Mg1 Zn12 in I4/mmm by DFT (r2SCAN) -> bulk resistivity times mean free path along the axis where the product is largest 12.5 ×10⁻¹⁶ Ω m²
Co2 In5 Mg1 in P4_2/m by DFT (r2SCAN) -> bulk resistivity times mean free path along the axis where the product is largest 82.4 ×10⁻¹⁶ Ω m², current spin polarization 100 %
MnPd2Cu in I4/mmm by DFT (r2SCAN) -> bulk resistivity times mean free path along the axis where the product is largest 13.4 ×10⁻¹⁶ Ω m²
Fe1 Pt1 V2 in P4/mmm by DFT (r2SCAN) -> bulk resistivity times mean free path along the axis where the product is largest 35.3 ×10⁻¹⁶ Ω m²